Calculations on ordered Hf0.9375Ti0.0625O2 in #160 with DFT (r2SCAN) yield a density of 10.26 g/cm³ and a cohesive energy of 7.69 eV/atom.

With DFT (r2SCAN), we obtain for Li2CuH3 in #71 a density of 2.68 g/cm³, an energy above competing phases of 124 meV/atom, a cohesive energy of 2.53 eV/atom and a states at Fermi level of 0.12 per eV per atom.

Calculations on ScHf3Be4Ge4 in #164 with DFT-PBEsol yield a density of 8.63 g/cm³, an energy above competing phases of 1 meV/atom and a states at Fermi level of 0.24 per eV per atom.

With r2SCAN+rVV10, we obtain for chalcopyrite Ga0.5Al0.5N a density of 4.78 g/cm³, an energy above competing phases of 14 meV/atom and a cohesive energy of 5.27 eV/atom.

With r2SCAN+U, we obtain for FePt2SbO8 in #44 a density of 8.76 g/cm³ and an energy above competing phases of 3 meV/atom.

Calculations on Ca2Tm3As3TeS in #8 with DFT (r2SCAN) yield a density of 6.44 g/cm³ and an energy above competing phases of 112 meV/atom.

With DFT (r2SCAN), we obtain for Zr2N in I41/amd a density of 6.62 g/cm³, an energy above competing phases of 5 meV/atom, a cohesive energy of 6.76 eV/atom and a states at Fermi level of 0.41 per eV per atom.

Calculations on GdBiFe2O6 in #6 with DFT (r2SCAN) yield a density of 7.78 g/cm³ and a cohesive energy of 5.30 eV/atom.

Calculations on TiWC2 in #166 with DFT (r2SCAN) yield a density of 10.42 g/cm³, an energy above competing phases of 110 meV/atom, a cohesive energy of 7.47 eV/atom and a states at Fermi level of 0.29 per eV per atom.

With r2SCAN+rVV10, we obtain for ordered Ta0.5Nb0.5As in #44 a density of 10.16 g/cm³, an energy above competing phases of -2 meV/atom, a cohesive energy of 6.02 eV/atom and a states at Fermi level of 0.05 per eV per atom.

With DFT (r2SCAN), we obtain for Dy3Ga2Sn3 in #189 a density of 8.38 g/cm³ and a states at Fermi level of 0.32 per eV per atom.

Calculations on Ca6MgZrIr in P4/nmm with DFT (r2SCAN) yield a density of 2.87 g/cm³ and a cohesive energy of 3.20 eV/atom.

With DFT (r2SCAN), we obtain for CuAlAs4 in #76 a density of 4.77 g/cm³, an energy above competing phases of 34 meV/atom and a cohesive energy of 3.34 eV/atom.

With r2SCAN+U, we obtain for Ni3PdPt2O9 in P3c1 a density of 8.71 g/cm³ and an energy above competing phases of 18 meV/atom.

Calculations on Zr4Zn2O in C2/m with DFT (r2SCAN) yield a density of 6.92 g/cm³, an energy above competing phases of 26 meV/atom, a cohesive energy of 5.09 eV/atom and a states at Fermi level of 0.87 per eV per atom.

With DFT (r2SCAN), we obtain for Y2Co3Al9 in C2/c a density of 4.56 g/cm³, an energy above competing phases of -3 meV/atom, a cohesive energy of 4.44 eV/atom and a states at Fermi level of 0.41 per eV per atom.

With r2SCAN+rVV10, we obtain for Mg4HgTe5 in P63mc a density of 4.61 g/cm³ and a cohesive energy of 2.90 eV/atom.

With DFT (r2SCAN), we obtain for SiO2 in P6122 a density of 2.20 g/cm³. In experiments on SiO2 (amorphous, fused silica), the density is 2.21 g/cm³ (298 K).

Calculations on LiTiRu2 in Fm-3m with DFT (r2SCAN) yield a density of 8.03 g/cm³ and a states at Fermi level of 0.709 per eV per atom.

With r2SCAN+rVV10, we obtain for defect stannite HgIn2Te4 a density of 6.38 g/cm³ and a cohesive energy of 2.67 eV/atom. When HgIn2Te4 (phase not stated) is measured, the density is 6.3 g/cm³ (structure assignment uncertain).

With r2SCAN+rVV10, we obtain for Cd2Ni3O8 in C2/m a density of 6.35 g/cm³, an energy above competing phases of -50 meV/atom and a cohesive energy of 4.20 eV/atom.

Calculations on Re2RuB6 in #63 with DFT (r2SCAN) yield a density of 11.06 g/cm³, an energy above competing phases of -1 meV/atom, a cohesive energy of 6.92 eV/atom and a states at Fermi level of 0.19 per eV per atom.

With DFT (r2SCAN), we obtain for ordered CaNdTe0.5Se1.5 in #139 a density of 5.44 g/cm³, an energy above competing phases of 69 meV/atom and a states at Fermi level of 0.31 per eV per atom.

With r2SCAN+rVV10, we obtain for ZnGa12As2Te13 in #8 a density of 5.52 g/cm³, an energy above competing phases of 24 meV/atom and a cohesive energy of 3.14 eV/atom.

Calculations on Ti3Ni20P6 in #225 with DFT (r2SCAN) yield a density of 7.59 g/cm³, an energy above competing phases of 27 meV/atom, a cohesive energy of 4.91 eV/atom and a states at Fermi level of 0.65 per eV per atom.

Calculations on NdAg3As in #67 with BEEF-vdW yield a density of 7.94 g/cm³ and a states at Fermi level of 0.32 per eV per atom.

Calculations on Ga2GeO5 in #58 with DFT (r2SCAN) yield a density of 4.93 g/cm³, an energy above competing phases of 14 meV/atom and a cohesive energy of 4.94 eV/atom. Experiment gives Ga2GeO5 (Pnnm) a density of 4.98 g/cm³.

Calculations on Pr2Ni2O7 in #227 with DFT (r2SCAN) yield a density of 6.48 g/cm³ and an energy above competing phases of 180 meV/atom.

Calculations on MgCd7Te16 in P-4 with r2SCAN+rVV10 yield a density of 5.94 g/cm³, an energy above competing phases of 77 meV/atom and a cohesive energy of 2.43 eV/atom.

With r2SCAN+rVV10, we obtain for ordered Sb2Te0.5Se2.5 in #166 a density of 5.97 g/cm³, an energy above competing phases of 34 meV/atom and a cohesive energy of 2.95 eV/atom.

Calculations on LiNiAsO4 in P4122 with r2SCAN+U yield a density of 5.02 g/cm³ and an energy above competing phases of 0 meV/atom.

Calculations on Sr2IrAl in R3m with r2SCAN+rVV10 yield a density of 5.02 g/cm³, an energy above competing phases of 58 meV/atom, a cohesive energy of 4.26 eV/atom and a states at Fermi level of 0.62 per eV per atom.